{"compound": "diamond cubic Si", "system": "Zn_{Si}-B_{Si} pair, charge 0, spin 1/2, about Cs symmetry, nucleus: Si with 3 Si at 2.32 to 2.36 Å and 1 Zn at 2.42 Å, with the most spin, mean of 2 alike", "method": "DFT-HSE06", "remark": "the ground state is unsure; probably depends on the cell's size", "integrated spin magnetization in the atom's Voronoi volume [electrons]": 0.165, "site-projected net spin of s character (PAW sphere) [electrons]": 0.007, "p-projected spin magnetization within the atom's PAW sphere [electrons]": 0.070, "atomic d spin population ρd (PAW sphere) [electrons]": 0.002}